Relaxed structures from a DFT study of Mo at the Σ27 (115)[1-10] symmetric tilt grain boundary in fcc Cu

They can include metastable forms and reference structures, such as a clean host or a free molecule. Learned potentials proposed many of the starting structures, and made any amorphous part.

A slab (Cu215Mo), relaxed in r2SCAN with the first 30 atoms held:
216
Lattice="7.5851 0 0 0 13.1378 0 0 0 37.52" pbc="T T F"
Cu 1.266 6.223 17.369
Cu 3.794 6.223 17.369
Cu 6.323 6.223 17.369
Cu 1.266 12.188 17.697
Cu 3.794 12.188 17.697
Cu 6.323 12.188 17.697
Cu 0.002 4.132 17.846
Cu 2.53 4.132 17.846
Cu 5.058 4.132 17.846
Cu 1.266 9.626 17.923
Cu 3.794 9.626 17.923
Cu 6.323 9.626 17.923
Cu 0.002 1.092 18.563
Cu 2.53 1.092 18.563
Cu 5.058 1.092 18.563
Cu 0.002 7.661 18.952
Cu 2.53 7.661 18.952
Cu 5.058 7.661 18.952
Cu 1.266 3.057 19.593
Cu 3.794 3.057 19.593
Cu 6.323 3.057 19.593
Cu 0.002 10.701 19.669
Cu 2.53 10.701 19.669
Cu 5.058 10.701 19.669
Cu 1.266 5.619 19.819
Cu 3.794 5.619 19.819
Cu 6.323 5.619 19.819
Cu 1.266 12.792 20.146
Cu 3.794 12.792 20.146
Cu 6.323 12.792 20.146
Cu 2.513 5.335 6.495
Cu 5.041 5.335 6.495
Cu 7.569 5.335 6.496
Cu 1.252 9.744 7.046
Cu 3.78 9.744 7.046
Cu 6.308 9.744 7.047
Cu 2.515 2.806 7.161
Cu 5.043 2.806 7.162
Cu 7.572 2.806 7.161
Cu 1.256 0.558 7.466
Cu 3.784 0.558 7.466
Cu 6.313 0.558 7.466
Cu 1.25 7.218 7.538
Cu 3.779 7.218 7.537
Cu 6.307 7.218 7.538
Cu 2.515 11.55 8.202
Cu 5.043 11.551 8.201
Cu 7.572 11.55 8.201
Cu 1.249 4.642 8.419
Cu 3.778 4.642 8.419
Cu 6.306 4.643 8.419
Cu 2.516 8.921 8.934
Cu 5.045 8.921 8.934
Cu 7.574 8.921 8.934
Cu 1.249 2.26 9.215
Cu 3.777 2.261 9.215
Cu 6.305 2.261 9.216
Cu 2.516 6.473 9.624
Cu 5.044 6.473 9.625
Cu 7.573 6.473 9.624
Cu 1.251 13.012 9.819
Cu 3.779 13.012 9.818
Cu 6.307 13.012 9.818
Cu 1.256 10.632 10.334
Cu 3.784 10.632 10.333
Cu 6.313 10.632 10.333
Cu 2.516 4 10.491
Cu 5.044 4 10.492
Cu 7.573 4 10.491
Cu 1.256 8.223 10.973
Cu 3.784 8.223 10.974
Cu 6.313 8.223 10.973
Cu 2.518 1.517 11.254
Cu 5.046 1.516 11.255
Cu 7.574 1.516 11.254
Cu 1.258 5.774 11.68
Cu 3.787 5.774 11.681
Cu 6.315 5.774 11.681
Cu 2.522 12.274 11.888
Cu 5.05 12.273 11.888
Cu 7.577 12.274 11.888
Cu 2.526 9.914 12.443
Cu 5.054 9.913 12.442
Cu 7.582 9.914 12.442
Cu 1.259 3.222 12.522
Cu 3.788 3.221 12.522
Cu 6.316 3.221 12.523
Cu 2.527 7.495 12.996
Cu 5.056 7.495 12.996
Cu 7.584 7.495 12.996
Cu 1.257 0.788 13.367
Cu 3.786 0.788 13.369
Cu 6.314 0.788 13.369
Cu 0 4.985 13.67
Cu 2.529 4.985 13.67
Cu 5.057 4.985 13.671
Cu 1.263 11.582 14.01
Cu 3.792 11.582 14.013
Cu 6.319 11.582 14.013
Cu 1.267 9.148 14.481
Cu 3.795 9.148 14.482
Cu 6.324 9.148 14.482
Cu 2.526 2.526 14.598
Cu 5.055 2.526 14.601
Cu 7.583 2.526 14.599
Cu 1.269 6.677 14.954
Cu 3.797 6.678 14.953
Cu 6.326 6.678 14.953
Cu 2.524 0.129 15.625
Cu 5.052 0.13 15.628
Cu 7.58 0.129 15.625
Cu 1.265 4.362 15.723
Cu 3.793 4.364 15.724
Cu 6.322 4.364 15.724
Cu 0.002 10.745 16.029
Cu 2.529 10.745 16.03
Cu 5.058 10.744 16.032
Cu 0.006 8.187 16.425
Cu 2.534 8.187 16.425
Cu 5.063 8.187 16.425
Cu 1.263 2.098 16.735
Cu 3.79 2.1 16.737
Cu 6.32 2.101 16.737
Cu 1.263 8.669 20.782
Cu 3.789 8.668 20.779
Cu 6.322 8.668 20.778
Cu 0.007 1.616 21.091
Cu 2.534 1.616 21.091
Cu 5.063 1.618 21.089
Cu 0.002 4.176 21.486
Cu 2.528 4.176 21.486
Cu 5.058 4.176 21.486
Cu 1.265 10.932 21.791
Cu 3.795 10.934 21.793
Cu 6.32 10.934 21.792
Cu 2.524 6.699 21.892
Cu 5.052 6.698 21.887
Cu 7.58 6.699 21.892
Cu 1.27 0.106 22.566
Cu 3.8 0.109 22.561
Cu 6.325 0.108 22.561
Cu 2.527 9.097 22.92
Cu 5.054 9.092 22.906
Cu 7.582 9.097 22.92
Cu 1.267 2.575 23.034
Cu 3.795 2.578 23.032
Cu 6.324 2.578 23.033
Cu 1.262 5.009 23.508
Cu 3.788 5.018 23.5
Cu 6.321 5.018 23.501
Cu 2.53 11.553 23.847
Cu 5.057 11.553 23.849
Cu 7.584 11.552 23.848
Cu 1.256 7.355 24.143
Cu 3.789 7.361 24.151
Cu 6.309 7.361 24.151
Cu 2.528 0.92 24.523
Cu 5.055 0.923 24.52
Cu 7.584 0.922 24.523
Cu 1.259 9.788 24.998
Cu 3.795 9.787 24.992
Cu 6.308 9.785 24.991
Cu 2.526 3.342 25.072
Cu 7.581 3.342 25.072
Cu 5.054 3.353 25.06
Cu 2.522 5.706 25.626
Cu 5.048 5.706 25.628
Cu 7.574 5.705 25.624
Cu 1.259 12.331 25.848
Cu 3.79 12.338 25.839
Cu 6.315 12.338 25.839
Cu 2.518 8.082 26.267
Cu 5.046 8.089 26.281
Cu 7.574 8.081 26.266
Cu 1.257 1.651 26.54
Cu 3.794 1.662 26.536
Cu 6.305 1.664 26.537
Cu 2.533 10.553 27.025
Cu 5.048 10.566 27.049
Cu 7.561 10.553 27.027
Cu 1.255 4.053 27.174
Cu 3.782 4.062 27.178
Cu 6.311 4.064 27.177
Cu 1.25 6.423 27.69
Cu 3.775 6.442 27.7
Cu 6.31 6.443 27.701
Cu 5.048 13.037 27.898
Cu 2.538 13.067 27.888
Cu 7.559 13.067 27.889
Cu 1.251 8.803 28.311
Cu 3.778 8.823 28.329
Cu 6.31 8.824 28.33
Cu 5.046 2.345 28.586
Cu 2.516 2.359 28.586
Cu 7.576 2.361 28.586
Cu 3.794 11.214 29.139
Cu 6.298 11.219 29.139
Mo 1.255 11.243 29.214
Cu 2.519 4.971 29.314
Cu 5.044 4.957 29.299
Cu 7.567 4.973 29.316
Cu 3.786 0.646 29.998
Cu 6.304 0.647 29.999
Cu 1.253 0.661 30.006
Cu 1.253 7.092 30.052
Cu 3.795 7.094 30.064
Cu 6.298 7.097 30.064
Cu 2.521 9.338 30.414
Cu 7.566 9.339 30.415
Cu 5.044 9.351 30.382
Cu 1.253 3.188 30.483
Cu 3.784 3.161 30.48
Cu 6.308 3.162 30.48
Cu 5.044 11.911 31.059
Cu 2.539 11.942 31.186
Cu 7.551 11.945 31.183

A slab (Cu215Mo), relaxed in r2SCAN with the first 30 atoms held:
216
Lattice="7.5851 0 0 0 13.1378 0 0 0 37.52" pbc="T T F"
Cu 1.266 6.223 17.369
Cu 3.794 6.223 17.369
Cu 6.323 6.223 17.369
Cu 1.266 12.188 17.697
Cu 3.794 12.188 17.697
Cu 6.323 12.188 17.697
Cu 0.002 4.132 17.846
Cu 2.53 4.132 17.846
Cu 5.058 4.132 17.846
Cu 1.266 9.626 17.923
Cu 3.794 9.626 17.923
Cu 6.323 9.626 17.923
Cu 0.002 1.092 18.563
Cu 2.53 1.092 18.563
Cu 5.058 1.092 18.563
Cu 0.002 7.661 18.952
Cu 2.53 7.661 18.952
Cu 5.058 7.661 18.952
Cu 1.266 3.057 19.593
Cu 3.794 3.057 19.593
Cu 6.323 3.057 19.593
Cu 0.002 10.701 19.669
Cu 2.53 10.701 19.669
Cu 5.058 10.701 19.669
Cu 1.266 5.619 19.819
Cu 3.794 5.619 19.819
Cu 6.323 5.619 19.819
Cu 1.266 12.792 20.146
Cu 3.794 12.792 20.146
Cu 6.323 12.792 20.146
Cu 2.512 5.334 6.495
Cu 5.041 5.334 6.495
Cu 7.569 5.334 6.495
Cu 1.251 9.742 7.047
Cu 3.78 9.743 7.046
Cu 6.308 9.742 7.047
Cu 2.515 2.805 7.161
Cu 5.043 2.805 7.161
Cu 7.572 2.805 7.161
Cu 1.256 0.557 7.465
Cu 3.784 0.557 7.465
Cu 6.312 0.557 7.466
Cu 1.25 7.217 7.538
Cu 3.778 7.217 7.537
Cu 6.307 7.217 7.538
Cu 2.515 11.55 8.201
Cu 5.043 11.55 8.202
Cu 7.572 11.55 8.201
Cu 1.249 4.642 8.419
Cu 3.778 4.642 8.419
Cu 6.306 4.642 8.419
Cu 2.517 8.921 8.934
Cu 5.045 8.92 8.934
Cu 7.573 8.92 8.935
Cu 1.248 2.26 9.215
Cu 3.777 2.26 9.215
Cu 6.306 2.26 9.215
Cu 2.516 6.473 9.624
Cu 5.044 6.473 9.625
Cu 7.573 6.472 9.625
Cu 1.25 13.012 9.818
Cu 3.779 13.012 9.818
Cu 6.308 13.012 9.818
Cu 1.256 10.632 10.333
Cu 3.785 10.632 10.334
Cu 6.313 10.632 10.333
Cu 2.516 3.999 10.491
Cu 5.044 3.999 10.491
Cu 7.572 3.999 10.491
Cu 1.256 8.223 10.974
Cu 3.784 8.223 10.974
Cu 6.312 8.223 10.974
Cu 2.517 1.516 11.254
Cu 5.046 1.516 11.254
Cu 7.574 1.516 11.254
Cu 1.258 5.773 11.681
Cu 3.786 5.774 11.681
Cu 6.314 5.773 11.681
Cu 2.521 12.273 11.887
Cu 5.05 12.273 11.887
Cu 7.578 12.273 11.887
Cu 2.526 9.913 12.442
Cu 5.054 9.913 12.442
Cu 7.583 9.913 12.441
Cu 1.259 3.221 12.522
Cu 3.787 3.221 12.522
Cu 6.316 3.221 12.522
Cu 2.527 7.495 12.996
Cu 5.056 7.495 12.996
Cu 7.584 7.494 12.996
Cu 1.257 0.788 13.369
Cu 3.785 0.787 13.367
Cu 6.313 0.788 13.369
Cu 0 4.984 13.67
Cu 2.529 4.984 13.671
Cu 5.056 4.984 13.671
Cu 1.263 11.582 14.011
Cu 3.791 11.582 14.011
Cu 6.32 11.582 14.011
Cu 1.266 9.147 14.481
Cu 3.795 9.148 14.481
Cu 6.324 9.148 14.481
Cu 2.526 2.526 14.599
Cu 5.054 2.526 14.599
Cu 7.582 2.526 14.6
Cu 1.27 6.677 14.953
Cu 3.797 6.678 14.954
Cu 6.325 6.677 14.953
Cu 2.524 0.129 15.626
Cu 5.052 0.129 15.627
Cu 7.581 0.129 15.624
Cu 1.264 4.363 15.723
Cu 3.792 4.364 15.724
Cu 6.321 4.363 15.724
Cu 0.001 10.744 16.029
Cu 2.529 10.745 16.029
Cu 5.058 10.745 16.03
Cu 0.006 8.186 16.424
Cu 2.534 8.188 16.424
Cu 5.063 8.187 16.425
Cu 1.263 2.099 16.736
Cu 3.791 2.1 16.735
Cu 6.32 2.099 16.737
Cu 1.263 8.674 20.777
Cu 3.791 8.671 20.778
Cu 6.319 8.674 20.776
Cu 0.007 1.617 21.091
Cu 2.535 1.616 21.089
Cu 5.063 1.617 21.089
Cu 0.001 4.175 21.483
Cu 2.529 4.173 21.484
Cu 5.059 4.174 21.483
Cu 1.262 10.937 21.795
Cu 3.792 10.934 21.785
Cu 6.323 10.938 21.796
Cu 2.523 6.702 21.882
Cu 5.052 6.703 21.882
Cu 7.58 6.698 21.884
Cu 1.268 0.113 22.567
Cu 3.797 0.11 22.564
Cu 6.327 0.113 22.567
Cu 2.527 9.101 22.915
Cu 5.051 9.1 22.914
Cu 7.581 9.096 22.912
Cu 1.266 2.577 23.035
Cu 3.796 2.574 23.033
Cu 6.324 2.576 23.035
Cu 1.263 5.012 23.496
Cu 3.791 5.016 23.492
Cu 6.318 5.012 23.497
Cu 2.531 11.557 23.844
Cu 5.054 11.556 23.842
Cu -0.001 11.559 23.853
Cu 1.257 7.358 24.137
Cu 3.784 7.358 24.14
Cu 6.31 7.358 24.136
Cu 2.528 0.924 24.527
Cu 5.056 0.925 24.527
Cu 7.584 0.924 24.533
Cu 1.258 9.791 24.991
Cu 3.787 9.795 24.992
Cu 6.315 9.789 24.989
Cu 2.53 3.343 25.066
Cu 5.049 3.346 25.066
Cu 7.583 3.339 25.067
Cu 2.521 5.705 25.615
Cu 5.05 5.706 25.614
Cu 7.577 5.699 25.61
Cu 3.787 12.338 25.843
Cu 6.311 12.341 25.85
Cu 1.261 12.343 25.85
Cu 7.576 8.076 26.248
Cu 2.519 8.086 26.253
Cu 5.047 8.086 26.254
Cu 3.788 1.645 26.559
Cu 1.265 1.666 26.558
Cu 6.309 1.665 26.558
Cu 7.573 10.541 27.037
Cu 2.519 10.558 27.029
Cu 5.045 10.558 27.028
Cu 1.259 4.071 27.168
Cu 3.786 4.057 27.168
Cu 6.314 4.07 27.166
Cu 1.252 6.437 27.682
Cu 3.782 6.435 27.683
Cu 6.31 6.437 27.681
Cu 2.539 13.024 27.93
Cu 5.025 13.025 27.93
Mo 7.575 13.043 28.032
Cu 1.253 8.789 28.302
Cu 3.78 8.81 28.302
Cu 6.306 8.788 28.303
Cu 2.518 2.372 28.597
Cu 5.048 2.371 28.597
Cu 7.577 2.433 28.629
Cu 1.29 11.103 29.129
Cu 6.27 11.105 29.13
Cu 3.78 11.171 29.117
Cu 2.522 4.971 29.288
Cu 5.042 4.971 29.289
Cu 7.574 5.008 29.305
Cu 3.782 0.669 30.013
Cu 3.783 7.084 30.045
Cu 1.301 0.77 30.092
Cu 6.262 0.769 30.095
Cu 1.262 7.098 30.056
Cu 6.305 7.1 30.055
Cu 2.53 9.315 30.38
Cu 5.033 9.314 30.381
Cu 7.573 9.319 30.372
Cu 3.783 3.169 30.497
Cu 1.264 3.261 30.51
Cu 6.302 3.26 30.509
Cu 7.573 11.989 30.913
Cu 2.528 11.919 31.021
Cu 5.032 11.918 31.023
